DFT results

Calculations on La2PtCu5 in Cmcm with r²SCAN yield a σ_abs/V for a small spherical nanoparticle in water at λ = 400–700 nm of 20 μm²/μm³ and a σ_abs/V for a small spherical nanoparticle in water at λ = 700–1350 nm of 5.1 μm²/μm³.

Calculations on K4YPu3O12 in P-1 with r²SCAN+U yield a Pu 5f orbital occupancy per atom of 4.7, a plutonium 5f band centre (filled states only, valence band top at zero) of -1.94 eV, an O 2p orbital occupancy per atom of 4.7 and an oxygen 2p band centre (filled states only, valence band top at zero) of -2.53 eV.

Calculations on MgNiPtZn in I-4m2 with r²SCAN yield a calculated band gap including spin-orbit coupling of 0.00 eV.

Calculations on CePu3Br8 in C2/m, monoclinic with r²SCAN+rVV10 yield a ΔE_f of -1.80 eV/atom.

With r²SCAN+rVV10, we obtain for Cs3Ag3As2 in R-3m, rhombohedral an energy separation ΔE to the next valence band of 0.07 eV.

With r²SCAN, we obtain for β-disodium diuranate a closest U–O contact distance of 1.84 Å and a closest Na–O contact distance of 2.33 Å.

With r²SCAN+U, we obtain for MgMn3F8 in Pm-3m a ΔE to next VB (same spin) of 0.04 eV.

Calculations on La2AuIn3 in Pmm2, orthorhombic with r²SCAN yield a resistivity × MFP, worst axis of 37.6 ×10⁻¹⁶ Ω m² and a current spin polarisation P of -10 %.